First-principles data

With r2SCAN+SOC, we obtain for C14H18Br2N2 in P1, #1 a magnitude of the valence-band spin splitting of 85 meV and a conduction-band spin splitting of 0.00 meV.

Calculations on SrMgCr2O8 in P-3m1 with r2SCAN+SOC yield a magnitude of the valence-band spin splitting of 0.00 meV, a valence-band linear Rashba/Dresselhaus spin-splitting coefficient of 0.00 eV Å, a conduction-band spin splitting of 0.00 meV and a coefficient α of the linear-in-k spin splitting in the conduction band of 0.00 eV Å.

Calculations on ZrWMoO8 in R3 with r2SCAN+SOC yield a magnitude of the valence-band spin splitting of 0.00 meV and a conduction-band spin splitting of 0.00 meV.

With r2SCAN+SOC, we obtain for CoTaS4 in Pmn21 a magnitude of the valence-band spin splitting of 16 meV, a conduction-band spin splitting of 0.00 meV and a coefficient α of the linear-in-k spin splitting in the conduction band of 0.16 eV Å.

Calculations on NaLiMgF4 in Imma with r2SCAN+SOC yield a magnitude of the valence-band spin splitting of 0.00 meV, a valence-band linear Rashba/Dresselhaus spin-splitting coefficient of 0.00 eV Å, a conduction-band spin splitting of 0.00 meV and a coefficient α of the linear-in-k spin splitting in the conduction band of 0.00 eV Å.

Calculations on β-LiGaO2 with r2SCAN+SOC yield a magnitude of the valence-band spin splitting of 0.00 meV and a conduction-band spin splitting of 0.00 meV.

Calculations on C6H17NO2P2 in P-1, #2 with r2SCAN+SOC yield a magnitude of the valence-band spin splitting of 0.00 meV, a valence-band linear Rashba/Dresselhaus spin-splitting coefficient of 0.00 eV Å, a conduction-band spin splitting of 0.00 meV and a coefficient α of the linear-in-k spin splitting in the conduction band of 0.00 eV Å.

With r2SCAN+SOC, we obtain for SrCaCu2H6 in C2/c, #15 a magnitude of the valence-band spin splitting of 0.00 meV, a valence-band linear Rashba/Dresselhaus spin-splitting coefficient of 0.00 eV Å, a conduction-band spin splitting of 0.00 meV and a coefficient α of the linear-in-k spin splitting in the conduction band of 0.00 eV Å.

With r2SCAN+SOC, we obtain for C15H12N4OS in P-1, #2 a magnitude of the valence-band spin splitting of 0.00 meV, a valence-band linear Rashba/Dresselhaus spin-splitting coefficient of 0.00 eV Å, a conduction-band spin splitting of 0.00 meV and a coefficient α of the linear-in-k spin splitting in the conduction band of 0.00 eV Å.

Calculations on CaGe3S4 in Cmcm, #63 with r2SCAN+SOC yield a magnitude of the valence-band spin splitting of 0.00 meV, a valence-band linear Rashba/Dresselhaus spin-splitting coefficient of 0.00 eV Å, a conduction-band spin splitting of 0.00 meV and a coefficient α of the linear-in-k spin splitting in the conduction band of 0.00 eV Å.

Calculations on Ba2SeO5 in I4mm, #107 with r2SCAN+SOC yield a magnitude of the valence-band spin splitting of 0.00 meV and a conduction-band spin splitting of 0.00 meV.

With r2SCAN+SOC, we obtain for Li3BiMg2O6 in C2/m a magnitude of the valence-band spin splitting of 0.00 meV, a valence-band linear Rashba/Dresselhaus spin-splitting coefficient of 0.00 eV Å, a conduction-band spin splitting of 0.00 meV and a coefficient α of the linear-in-k spin splitting in the conduction band of 0.00 eV Å.